Computed values

formula; space group; case; functional; electron affinity χ [eV]
ordered NaCl0.5Br0.5 (11-20) surface; R-3m; 10.4 Å film; MS2; 1.85